a free-standing (-101) film of 16 cation layers cut from monoclinic (P21/c) ZrO2, bare | r²SCAN+rVV10 (remark: not checked against measurements; the k-mesh can miss a band edge) | two-surface average ionization energy (IE) 6.58 eV | mean of the top- and bottom-surface EAs 2.39 eV | theoretical energy band gap (counting any surface states) 4.2 eV
freestanding rutile-type TiO2 (P42/mnm) nanosheet with (100) faces and a thickness of 6 cation layers, 2×2 cell, with 3 × (O replaced by 2 F) on each face per 54 Å² cell | r²SCAN+rVV10 (remark: not checked against measurements; the k-mesh can miss a band edge) | two-surface average ionization energy (IE) 8.68 eV | mean of the top- and bottom-surface EAs 6.11 eV | theoretical energy band gap (counting any surface states) 2.6 eV
unsupported (-111) nanosheet comprising 5 cationic layers of m-Hf0.5Zr0.5O2 (P21/c), cations ordered in alternating Hf and Zr planes, 1 HCl per surface, in-plane cell area 44 Å² | r²SCAN+rVV10 (remark: the same calculation in HSE06 missed its lab check; sensitive to the arrangement of H; the k-mesh can miss a band edge) | E_vac − E_VBM(bulk) averaged over both surfaces 7.37 eV
a free-standing (-111) film of 2 cation layers cut from monoclinic (P21/c) HfO2, bare | one-shot HSE06 on r²SCAN+rVV10 orbitals and geometries (remark: this method missed its lab check; the k-mesh can miss a band edge) | E_vac − E_VBM(bulk) averaged over both surfaces 7.83 eV